First-principles data

DFT (r2SCAN) run on rock-salt LaS (Fm-3m), neutral H interstitial, 32-atom cell finished: largest shift of a host atom = 0.164 Å
DFT (PBEsol) run on Sn2Ge3Se2Te3 (R3m, rhombohedral) (remark: doubtful: the gap is so narrow that the bands may be inverted) finished: mean electron mass = 0.13 electron masses
DFT (PBEsol) run on RuWO5 (Pmma), (100) surface, 3.8 Å film (remark: doubtful) finished: density of states within about 0.2 eV of the Fermi level = 0.510 states/eV per atom
DFT (r2SCAN) run on Pd2AgCuIn (R3m, rhombohedral), gold dopant on a silver site, 1 of 7 replaced finished: density of states within about 0.4 eV of the Fermi level = 0.458 states/eV per atom